| formula | space group | system | functional | remark | result |
|---|---|---|---|---|---|
| H migration toward the Si-terminated (021) face of ZrSi₂ from below | - | c < a < b setting, H overlayer of 9.8 nm⁻² (6/cell), least-bound adatom moving from its lowest-energy site at 2.58–5.16 Å depth to its lowest-energy site at ≤ 2.58 Å, the rest remaining on the surface | BEEF-vdW on rescaled rev-vdW-DF2 geometries | not checked against measurements | Ea (overall, without ZPE) 0.26 eV |
| ordered Hf₀.₅Zr₀.₅O₂ | No. 7 | Al_Hf-W_Hf pair, polar orthorhombic phase, Hf and Zr in alternate (001) planes, charge -2, spin 3/2, about C1 symmetry, nucleus: O with 1 Zr at 2.11 Å, 1 W at 2.13 Å and 1 Hf at 2.14 Å, 2.13 Å from the atom with the most spin | PBEsol on HSE06 geometries | the sign means little, as η is near 1 | electric quadrupole interaction constant eQV_zz/h of O-17 -2.02 MHz |
| elementary step PtCl₂(CO)₂* → PtCl(CO)₂* + Cl* on the Si-precovered (15.8 per nm²) Si-terminated PtSi(011) surface, axes b < a < c | - | slab area 1.58 × 10⁻¹⁴ cm² per cell | RPBE//rev-vdW-DF2 | the barrier may be too high, as the path starts above the reactants' lowest state; the saddle has no imaginary mode on a rigid slab; the search may have missed a lower arrangement of the layer; the saddle is mainly another motion than the bond's breaking | ETS relative to the gas-phase reactant 0.25 eV |
| indium zinc oxide (amorphous, 1 In per 1 Zn) | - | In atom (bonded to 5 O and 1 H; to 5 O without the defect; 1.93 Å from the defect) at an O vacancy holding two H (charge 0; as two H on metals; the missing O was bonded to 3 In; nearest metals In at 1.9 Å, In at 2.3 Å, In at 2.4 Å, Zn at 3.2 Å and Zn at 3.3 Å) | r²SCAN | not checked against measurements; a learned potential made the glass; includes a lasting rearrangement of the glass; with the core hole its sign may differ | In 1s BE shift (initial state only) vs. mean In BE of the defect-free film 0.07 eV; initial-state chemical shift of the In 1s XPS binding energy from the same atom's defect-free value -0.28 eV |
| gallium zinc oxide (amorphous, 1 Ga per 2 Zn) | - | O atom (neighbours Zn at 1.93 Å (which has 4 O), Zn at 1.98 Å (4 O), Zn at 2.05 Å (5 O), Zn at 2.15 Å (4 O); 2.5 Å from the defect) at interstitial H (charge -1; as H on metal; nearest metals Zn at 1.6 Å, Zn at 1.7 Å, Zn at 2.0 Å, Zn at 2.7 Å and Zn at 3.4 Å) | r²SCAN | not checked against measurements; a learned potential made the glass; usually not the lowest form at this charge; without the cell's charged background, about 0.2 eV higher per unit of positive charge; with the core hole its sign may differ | O 1s BE shift (initial state only) vs. mean O BE of the defect-free film -0.89 eV; initial-state chemical shift of the O 1s XPS binding energy from the same atom's defect-free value -0.76 eV |
| the reaction Ir(cod)(Cp)* → Ir(cyclo[CCHCHCHCH])(cod)* + H* on Ir(111) precovered with 1.2 (Cp) per nm² | - | 1.61 nm² cell, cod: 1,5-cyclooctadiene | rev-vdW-DF2 | this method missed its lab check on clean surfaces' barriers; any barrier to entering the layer is left out | ETS relative to the gas-phase reactant -0.81 eV |
| Ta_W in freestanding 1L WS₂ (2H phase, biaxial strain ε = +4%) | - | - | r²SCAN+rVV10 | a lower bound, as the guest's own compounds aren't counted; not checked against measurements | E_form of the neutral defect, W-rich, Ta reference: bcc bulk -1.24 eV; E_form of the neutral defect, S-rich, Ta reference: bcc bulk -3.64 eV |
| gaseous Si(CH2tBu)(OMe)3 | - | name: trimethoxy(neopentyl)silane | binary-encounter-Bethe (BEB) theory on G0W0 levels//ωB97X-D3(BJ) | not checked against measurements | total ionization cross section at an incident electron energy of 12 eV 0.539 Å²; total ionization cross section at an incident electron energy of 15 eV 3.33 Å²; total ionization cross section at an incident electron energy of 20 eV 10.2 Å²; total ionization cross section at an incident electron energy of 30 eV 20.7 Å²; total ionization cross section at an incident electron energy of 50 eV 29.6 Å²; total ionization cross section at an incident electron energy of 70 eV 31.8 Å² |
| rutile MgF2 | P42/mnm | Ba on Mg's site | r²SCAN | - | number of unpaired electrons (q = +1) 1; number of unpaired electrons (q = 0) 0.0 |
| indium gallium oxide (amorphous, 3 In per 1 Ga) | - | In atom (neighbours O at 2.07, 2.11, 2.15, 2.18, 2.26 and 2.40 Å; nearest metal In at 3.16 Å; 3.19 Å from the defect) at interstitial H (charge +1; as a hydroxyl; nearest metals In at 2.5 Å, In at 2.7 Å, In at 2.9 Å, In at 3.2 Å and In at 3.3 Å) | HSE06 on r²SCAN geometries | such values missed their lab check, which had only other elements; a learned potential made the glass | C_Q(¹¹⁵In) 205 MHz; EFG asymmetry parameter η 0.75 |
| isolated GaN(101̄0) slab of 6 cation planes built from the P6_3mc wurtzite phase | - | 2x1 cell, bare film, Al-doped at 1 Ga sites, cell area 33 Å², dopants in the 2nd cation layer | PBEsol on r²SCAN+rVV10 geometries | the same calculation in r2SCAN+rVV10 missed its lab check | E(Al in the given layer) − E(Al at the film center) 0.004 eV per Al |
| the gas-phase ligand exchange VOCl3 + Al(C2H5)3 → VO(C2H5)Cl2 + Al(C2H5)2Cl | - | - | PW6B95-D3(BJ)//ωB97X-D3(BJ) | not checked against measurements | enthalpy change from reactants to products at 298 K -73.0 kJ mol⁻¹ |
| indium gallium oxide (amorphous, 1 In per 1 Ga) | - | Ga atom (bonded to 5 O; 3.51 Å from the defect) at an O vacancy with one H 3.3 Å away (charge -1; as H on metal; the missing O was bonded to 1 In and 2 Ga; the metals nearest to the vacant site are In at 1.5 Å, Ga at 1.7 Å, Ga at 2.7 Å, Ga at 3.5 Å and In at 3.7 Å) | LAK on r²SCAN geometries | such values missed their lab check; a learned potential made the glass; metals trap two of the electrons, and in HSE06 such forms are almost never as stable as charge +1; the sign means little, as η is near 1 | C_Q(⁷¹Ga) -13.2 MHz |
| amorphous Ga-Zn oxide (Ga:Zn = 1:1) | - | O atom (bonded to 1 Ga and 2 Zn; 3.52 Å from the defect) at an O vacancy (charge +2; the missing O was bonded to 1 Ga and 3 Zn; nearest metals Ga at 2.1 Å, Zn at 2.2 Å, Zn at 2.3 Å, Zn at 2.4 Å and Zn at 3.7 Å) | LAK on r²SCAN geometries | such values missed their lab check; a learned potential made the glass | C_Q (e²qQ/h) of ¹⁷O 5.22 MHz |
| atomic O on the Si/Ti-terminated C54-TiSi2(131) surface | - | axes a < b < c, 1.4 O atoms/nm², most stable site | rev-vdW-DF2 | - | perpendicular height of oxygen measured from the outermost atoms of the clean surface 0.85 Å; O–Si NN distance 1.71 Å; O–Ti NN distance 2.05 Å; net Bader charge of O -1.42 e |
| monoclinic zirconium(IV) oxide | No. 14 | Nb_Zr, charge 0, spin 1/2, about C1 symmetry, nucleus: O with 1 Nb at 2.00 Å and 2 Zr at 2.10 to 2.15 Å, 2.0 Å from the atom with the most spin | DD-PBE0 on HSE06 geometries | - | isotropic part of the ¹⁷O hyperfine tensor 4.00 MHz; ¹⁷O anisotropic HFCC A_aniso (A∥ = A_iso + 2A_aniso) -3.61 MHz; site spin magnetisation (Voronoi-cell integration) 0.026 electrons |
| gaseous ScCl2(NEt2) | - | name: dichloro(diethylamido)scandium | G0W0@ωB97X-D3(BJ)//ωB97X-D3(BJ) | not checked against measurements | ionisation energy of occupied level 19, counted from the highest, degenerate levels grouped 23.6 eV; ionisation energy of occupied level 20, counted from the highest, degenerate levels grouped 25.4 eV; ionisation energy of occupied level 21, counted from the highest, degenerate levels grouped 27.8 eV; ionisation energy of occupied level 22, counted from the highest, degenerate levels grouped 39.4 eV |
| [ZnBr(H₂O)₅]⁺(aq) + Br⁻(aq) ⇌ [ZnBr₂(H₂O)₂](aq) + 3 H₂O | - | - | ωB97M-V/SMD//B3LYP-D4 with 12 explicit outer waters plus a DLPNO-CCSD(T) correction found without them | the same calculation in ωB97M-V/SMD missed its lab check; the method's mean absolute error on like measurements is 2.3 log units; a structure keeps a stray imaginary mode | log₁₀ K_bind (25 °C) 4.4 |
| clean InAs(001)(2×4)-β2 | - | reaction H2(g) → H* + H* (dissociative adsorption) at the two atoms of one dimer (bare As and bare As), outermost-layer dimer, 2.96 nm² slab cell | HSE06-D3(BJ)//r²SCAN+rVV10 | r2SCAN+rVV10 missed its lab check on barriers | Ea from the adsorbed state 2.37 eV; relative energy of the transition state (zero = separated reactants) 2.23 eV; Ea,rev 1.50 eV; overall energy barrier (largest rise from any state to a later one) 2.37 eV |
| zinc-blende gallium monoarsenide | No. 216 | Tiᵢ, charge +2, spin 1, about C3v symmetry, nucleus: Ga with 4 As at 2.44 to 2.46 Å, 6.21 Å from the atom with the most spin, mean of 3 alike | HSE06 | the isotropic part lacks core polarization | Fermi contact term for ⁶⁹Ga 3.20 MHz; b(⁶⁹Ga) (axial hf term, A∥ = a + 2b) 0.12 MHz |
| gallium(III) antimonide-I | - | Ag_Ga, atoms exchanged with reservoirs of the pure elements | r²SCAN+rVV10 with HSE06 band edges | an unsure finite-size correction; not checked against measurements | defect formation energy at mid-gap 1.55 eV; preferred defect charge q with the electron chemical potential at mid-gap -2 e |
| [BF₃-OSiH₃]⁻ B-O bond cleaved by water in aqueous solution (cluster model of borosilicate glass) | - | in neat water with 3 additional explicit waters, direct route without adduct formation | LC-ωPBE-D3(BJ)/SMD//B3LYP-D4 | this method missed its lab check; the change with temperature is unreliable | decadic logarithm of the Eyring–Polanyi rate per bond in s⁻¹ at 80 °C in neat water -13.4; decadic logarithm of the Eyring–Polanyi rate per bond in s⁻¹ at 160 °C in neat water -9.7 |
| a-InGaZnO (In:Ga:Zn = 2:1:3) | - | O atom (bonded to 4 Zn; 2.89 Å from the defect) at an O vacancy holding two H (charge 0; as two H on metals; the missing O was bonded to 1 Ga and 3 Zn; nearest metals Zn at 1.9 Å, Zn at 2.0 Å, Zn at 2.5 Å, Ga at 3.2 Å and Zn at 3.3 Å) | HSE06 on r²SCAN geometries | such values missed their lab check; a learned potential made the glass | C_Q (e²qQ/h) of ¹⁷O 3.00 MHz |
| amorphous In-Ga oxide (In:Ga = 1:2) | - | O atom (bonded to 1 In and 2 Ga; 2.60 Å from the defect) at interstitial H (charge -1; as a hydroxyl; nearest metals Ga at 2.5 Å, In at 2.7 Å, Ga at 2.8 Å, Ga at 3.0 Å and In at 3.1 Å) | r²SCAN | not checked against measurements; a learned potential made the glass; metals trap two of the electrons, and in HSE06 such forms are almost never as stable as charge +1; without the cell's charged background, about 0.2 eV higher per unit of positive charge; with the core hole its sign may differ | O 1s BE shift (initial state only) vs. mean O BE of the defect-free film 0.04 eV; initial-state chemical shift of the O 1s XPS binding energy from the same atom's defect-free value -0.05 eV |
| clean (101̄0) surface of AlN | - | C atom (in C12H10Co2O6; bonded to O, C and 2 Co) of reacted dicobalt hexacarbonyl tert-butylacetylene (rearranged), surface coverage 0.59 nm⁻² | r²SCAN on r²SCAN+rVV10 geometries | other products may be lower; less sure, as electrons probably drifted into a level that the hole pulls down | C Bader charge (core-hole state, incl. hole charge) -0.44 e; gain in QTAIM electron population of the adsorbate due to the core hole (exaggerates the charge transfer) 0.33 |
| clean (111) surface of platinum | - | O atom (in CH2O; bonded to C, and to 2 Pt of the surface) of the adsorbed product of the step OMe* → H2C=O* + H* (earlier: OMe is adsorbed alone), surface coverage 0.94 nm⁻² | PBEsol ΔSCF on r²SCAN+rVV10 geometries | not checked against measurements; the program warned about the relaxation's electronic state; the product may have lower forms | core-level O 1s binding-energy shift (relative to O bonded to H and C in gaseous MeOH, after adding the adsorbate-free surface's work function) -2.81 eV |
| cubic RuSi (ruthenium monosilicide) | No. 221 | Rh_Si, chemical-potential range limited by precipitation of the pure elements or by vacancies forming spontaneously, without other compounds as competing phases | PBEsol on r²SCAN geometries | not checked against measurements | heat of solution of bulk rhodium at the Ru-rich limit 1.31 eV; heat of solution of bulk rhodium at the Si-rich limit 2.23 eV |
| organosilicate glass (SiCOH) with 25% of the bridging O atoms replaced by CH₂ (Si₃₂C₁₆O₄₈H₃₂ supercell) | - | reaction Si-O + CH3OH → Si-OCH3 + H-O of one molecule with one Si-O bond, single reaction site picked for a low TS: breaking bond 1.63 Å, first shell of attacked Si 4 O, first shell of leaving O 2 Si, angle at leaving atom 134° | r²SCAN on r²SCAN+rVV10 geometries | the same calculation in r2SCAN+rVV10 missed its lab check on reaction energies; the glass is a bond-switching model | product-state energy with the free molecule plus empty glass as the zero of energy (negative = more stable) 0.20 eV |
| aqueous cleavage of the Sn-O bond of Sn(CH3)(OH)2-OSn(OH)2CH3 (a cluster model of a tin-oxo resist) by acetic acid | - | microsolvated by 3 extra waters, 1 mol/L etchant, metal binds the entering ligand first | r²SCAN-D4/SMD//B3LYP-D4 | this method missed its lab check; rough, as its top isn't a saddle; the metal has fewer neighbors than in many solids, so may react far more easily than its film; the metal may hold too few waters; ωB97M-V's barriers on metals are below measured ones; forms with a further bridge, which can be much lower, were left out | overall free-energy barrier ΔG‡ (25 °C, largest climb from the reactants or any earlier minimum) 37.5 kJ mol⁻¹; log10 of the pseudo-first-order Eyring rate constant per bond in s⁻¹ at 25 °C and 1 mol/L etchant 6.2 |
| H migration toward the Ni/Si-terminated (010) face of NiSi from just beneath it | - | b shortest, c longest (b < a < c), H layer of 10.4 nm⁻², 6 per cell, least tightly bound atom from its most stable site at depth ≤ 2.15 Å to its most stable site on the surface, with the others still on the surface | rev-vdW-DF2 | not checked against measurements | Ea (overall, without ZPE) 0.19 eV; ΔE_ZPE (transition state minus initial state) 0.02 eV; preexponential factor A at 300 °C 8.8e+12 s⁻¹ |
| gaseous HfCpF3 | - | name: (cyclopentadienyl)trifluorohafnium | binary-encounter-Bethe (BEB) theory on G0W0 levels//ωB97X-D3(BJ) | not checked against measurements | total electron-impact ionization cross section at the peak 17.9 Å²; electron energy at the ionization cross section maximum 89 eV |
| amorphous In-Ga-Zn oxide (In:Ga:Zn = 1:1:2) | - | O atom (bonded to 4 Zn; 3.32 Å from the defect) at interstitial H (charge -1; as a hydroxyl; nearest metals Zn at 2.5 Å, Ga at 2.5 Å, Zn at 2.6 Å, Ga at 2.7 Å and Zn at 2.8 Å) | r²SCAN | not checked against measurements; a learned potential made the glass; metals trap two of the electrons, and in HSE06 such forms are almost never as stable as charge +1; includes a lasting rearrangement of the glass; without the cell's charged background, about 0.2 eV higher per unit of positive charge; with the core hole its sign may differ | O 1s BE shift (initial state only) vs. mean O BE of the defect-free film -0.60 eV; initial-state chemical shift of the O 1s XPS binding energy from the same atom's defect-free value -0.02 eV |